| Formula | Space group | Theory | G [GPa] | Young's modulus [GPa] |
|---|---|---|---|---|
| Sc23CmTe12S24 | Pmm2 | r2SCAN+rVV10 | 33 | 83 |
| LiBiO3 | Pnna | r2SCAN+rVV10 | 47 | 120 |
| Y3Ir3Al | Cmcm | r²SCAN | 37 | 100 |
| Co5ZnGa4 | P4/mmm | r²SCAN | 95 | 238 |